Computed values

The band of the bend of OH bonded to Si (mixed with the Si-O stretch of OH bonded to Si; motion of the slab's own bonds; 4 modes per cell) at the reacting site before the step O-H* + MoOCl4 → O-MoOCl3* + HCl on α-cristobalite SiO2(101) with 4.9 single silanols per nm² (1.6 nm² cell) was studied in r2SCAN+rVV10 (remark: such values missed their lab check in r2SCAN+rVV10), where its harmonic wavenumber of the lowest mode in the band equals 980 cm⁻¹ and its position of the band's highest-lying mode in the harmonic approximation equals 985 cm⁻¹.